Computed values

Mg4InSn (P4/mmm) was studied in DFT-r2SCAN, where its density of electronic states g(E) within roughly 0.2 eV on either side of the Fermi level equals 0.303 states/eV per atom.
MgMnNi4Au2N2 (I4/mmm) was studied in optPBE-vdW (remark: not the ground state), where its atomic volume equals 12.1 Å³/atom.